Calculated properties

Co8P8Te5Se3 (P1)
functional: HSEsol
computed band gap: 1.02 eV